First-principles data

1. anatase TiO2 in I41/amd, Cu on Ti's site, charge -1, spin 1, about D2d symmetry, nucleus: Ti with 6 O at 1.87 to 1.98 Å, 3.74 Å from the atom with the most spin, mean of 4 alike: PBEsol on HSE06 geometries (remark: not checked against measurements) nuclear quadrupole coupling constant CQ of ⁴⁷Ti -9.25 MHz